Calculated properties

transition-state theory on optB88-vdW//r²SCAN+rVV10 (no better than guessing on published processes) predicts that the initial uptake of HfI4 with no inhibitor on model W native-oxide surface (amorphous WO$_3$, 4.1 OH sites/nm²) with respect to amorphous SiO$_2$ (4.1 OH sites/nm²) (precursor pressure of 10 Pa) (remark: r2SCAN+rVV10 missed its lab check on sticking probabilities; first steps on ideal surfaces, not a film's selectivity; one patch of a glass that a learned potential made; the reference surface relaxed to a lower form; the slab has a lower form; this approach missed its lab check on selectivity) has a log10 of the uptake rate on oxidised W over that on SiO2 (150 °C) of 0.0, a log10 of the uptake rate on oxidised W over that on SiO2 (250 °C) of 0.0 and a log10 of the uptake rate on oxidised W over that on SiO2 (350 °C) of -0.1.